[DFT (LDA)] trigonal AlCo₂Ge₂ in P3̄m1, (0001) surface, 14.1 Å film: density of states within about 0.2 eV of the Fermi level = 0.408 states/eV per atom
[DFT-PBEsol] tetragonal RuCrNbTa in P4mm, (110) surface, 4.4 Å film: density of states within about 0.2 eV of the Fermi level = 1.152 states/eV per atom, spin polarisation near the Fermi level = -10.34 %, largest spin moment on one atom = 0.947 μB
[DFT-PBEsol] tetragonal Al₂Rh₂Ca in P4/mbm, (100) surface, 11.1 Å film: density of states within about 0.2 eV of the Fermi level = 0.400 states/eV per atom
[DFT-PBEsol] Nb5Mo in Cmmm: density of states within about 0.2 eV of the Fermi level = 1.161 states/eV per atom
[vdW-DF3-opt2] Zn₂Mg₂Ca₃, film, in (100) orientation,, about 11 Å thick (on the ordered crystal's own axes): density of states within about 0.2 eV of the Fermi level = 0.877 states/eV per atom
[DFT-PBEsol] tetragonal BiAg₂BaAs in P4/nmm (remark: doubtful): density of states within about 0.2 eV of the Fermi level = 0.321 states/eV per atom
[r²SCAN+SOC] Mg4Au3Ga in P4/mmm: density of states within about 0.2 eV of the Fermi level = 0.279 states/eV per atom
[r²SCAN+SOC] tetragonal LaMg₃Ca₂ in P4/mmm: density of states within about 0.2 eV of the Fermi level = 0.945 states/eV per atom
[vdW-DF3-opt1] monoclinic Cu₈AuNi₂ in C2/m, (001) surface, 16.5 Å film: density of states within about 0.2 eV of the Fermi level = 0.464 states/eV per atom
[r²SCAN+SOC] rhombohedral Al₂Mo₃Ti₃ in R32, (101̄0) surface, 6.1 Å film: density of states within about 0.2 eV of the Fermi level = 0.897 states/eV per atom
[hybrid DFT (HSE06)] tetragonal Y₅GeTe₄ in I4/m, (001) surface, 12.0 Å film: density of states within about 0.2 eV of the Fermi level = 0.415 states/eV per atom
[MS-PBEl] rhombohedral Cu₄BaAs₂ in R3̄m, (101̄0) surface, 6.0 Å film: density of states within about 0.2 eV of the Fermi level = 0.325 states/eV per atom
[DFT-PBEsol] tetragonal W₈V in I4/mmm, (100) surface, 18.8 Å film: density of states within about 0.2 eV of the Fermi level = 0.658 states/eV per atom
[hybrid DFT (HSE06)] BaRhPdSb2 in P4/nmm: density of states within about 0.2 eV of the Fermi level = 0.407 states/eV per atom
[DFT-PBEsol] TaAu2Cu in P4mm, (110) surface, 6.1 Å film: density of states within about 0.2 eV of the Fermi level = 0.639 states/eV per atom
[hybrid DFT (HSE06)] Zn₅Co₂La, film, in (010) orientation,, about 7 Å thick (on the ordered crystal's own axes), with Cd for the outermost Zn: density of states within about 0.2 eV of the Fermi level = 0.451 states/eV per atom
[DFT-PBEsol] Rh8Cu in I4/mmm, (110) surface, 22.6 Å film: density of states within about 0.2 eV of the Fermi level = 1.698 states/eV per atom
[hybrid DFT (HSE06)] tetragonal InAg₅Sr in I4̄m2, (100) surface, 7.2 Å film: density of states within about 0.2 eV of the Fermi level = 0.298 states/eV per atom
[DFT (r2SCAN)] rhombohedral Nb₃Ta₄ in R3̄m, (0001) surface, 6.6 Å film: density of states within about 0.2 eV of the Fermi level = 1.029 states/eV per atom
[r²SCAN+SOC] orthorhombic CuPt in Pmc2₁, (110) surface, 11.4 Å film: density of states within about 0.2 eV of the Fermi level = 0.739 states/eV per atom
[DFT (r2SCAN)] trigonal Pt₂RuSc₃ in P3̄m1: density of states within about 0.2 eV of the Fermi level = 0.571 states/eV per atom
[hybrid DFT (HSE06)] orthorhombic Al₃Zr₂ in Fdd2: density of states within about 0.2 eV of the Fermi level = 0.416 states/eV per atom
[DFT (r2SCAN)] CaMnRuSi2 in I-4m2, (100) surface, 6.0 Å film: density of states within about 0.2 eV of the Fermi level = 0.530 states/eV per atom, largest spin moment on one atom = 3.724 μB
[r²SCAN+SOC] rhombohedral RhMg₂Sr in R3m, (112̄0) surface, 9.2 Å film: density of states within about 0.2 eV of the Fermi level = 0.536 states/eV per atom
[DFT (r2SCAN)] Sr2Ti2AsSbOF2 in I4mm, (100) surface, 6.1 Å film: density of states within about 0.2 eV of the Fermi level = 0.421 states/eV per atom
[DFT (r2SCAN)] monoclinic Al₂GaTi₃ in C2/m, (100) surface, 8.4 Å film: density of states within about 0.2 eV of the Fermi level = 1.083 states/eV per atom
[v2-sregTM] tetragonal AuPd₃ in I4/mmm: density of states within about 0.2 eV of the Fermi level = 1.579 states/eV per atom, mean Fermi velocity = 2.312 10⁵ m/s
[HSE12s] tetragonal Ni₂Zr₂Sc in P4/mbm: density of states within about 0.2 eV of the Fermi level = 0.811 states/eV per atom
[hybrid DFT (HSE06)] PdAuIn2 in P-3m1, (10-10) surface, 3.6 Å film (remark: doubtful): density of states within about 0.2 eV of the Fermi level = 0.403 states/eV per atom
[HSE03] ScRuIn, (10-10) film, about 11 Å thick (on the ordered crystal's own axes), with Si for the outermost In: density of states within about 0.2 eV of the Fermi level = 0.525 states/eV per atom
[DFT-PBEsol] In2Al in Fddd, (010) surface, 9.7 Å film (remark: doubtful): density of states within about 0.2 eV of the Fermi level = 0.402 states/eV per atom
[DFT-PBEsol] monoclinic MoAs₂ (molybdenum diarsenide) in C2/m, (110) surface, 6.1 Å film: density of states within about 0.2 eV of the Fermi level = 0.743 states/eV per atom